We ran DFT-r2SCAN on TiMn2Pt (space group P4/mmm) (spins up-up-down-down) and found that its magnetic moment per atom is 0.00 μB/atom.

We ran WC on Pt2Si (space group P63/mmc) and found that its DOS near E$_F$ (about ±0.2 eV) is 0.376 states/eV per atom.